{"formula": "ScAl", "sg": "Pm-3m", "case": "Na migration by the vacancy mechanism, on Al's site, paired with a vacancy of Al, rich limits set by the pure elements or spontaneous vacancies, ignoring other compounds", "xc": "PBEsol on r2SCAN geometries", "remark": "the same calculation in r2SCAN missed its lab check; the whole cell distorts, so it may depend on the cell's size; an upper bound; diffusion in real samples may be far faster", "activation energy of diffusion with equilibrium vacancies, Sc-rich [eV]": 3.32, "activation energy of diffusion with equilibrium vacancies, Al-rich [eV]": 4.25}
{"formula": "β-Si3N4(0001) with 6.0 NH2/nm² and 6.0 NH/nm²", "case": "band of the rock of NH2 bonded to Si (one mode per cell) at the reacting site before the step N-MoCl4* + NH3 → N-MoCl3(NH2)* + HCl (earlier: MoCl5 binds at N-H and loses Cl as HCl; one surface proton had also moved), 1.5 nm² cell", "xc": "r2SCAN+rVV10", "remark": "not checked against measurements", "IR band intensity per simulation cell (electric field along the surface normal) [km/mol]": 7.1}
{"formula": "substitutional Si on the C site near the SiO2/4H-SiC(11-20) interface", "case": "6.8 Å into the 4H-SiC from interface 1, at a site bonded to 4 Si", "xc": "HSE06", "remark": "one site in one model; this method missed its lab check", "a_iso (29Si, atom with the most spin, q = +1) [MHz]": -3.8}
{"formula": "amorphous indium zinc oxide with an atomic In:Zn ratio of 2:1", "case": "Zn atom (neighbours O at 1.89, 1.89, 1.91 and 2.47 Å; nearest metal Zn at 3.02 Å), defect-free, quenched sample 3", "xc": "r2SCAN", "remark": "not checked against measurements; a learned potential made the glass", "Zn 1s binding energy shift in the initial-state approximation, relative to the Zn mean in the pristine film [eV]": 0.62}